Task: estimate the r²SCAN, for one domain at 0 K result for GaSm₃S₆ in Cmc2₁, no. 36.
Answer: absolute value of the piezoelectric charge constant d_33 along the c axis 1.2 pC/N